Calculated properties

Ca2PtSe [P4/mmm] by r2SCAN => enthalpy of formation -1.48 eV per atom
N₂PbSr [I-42d] by PBEsol => enthalpy of formation 0.02 eV per atom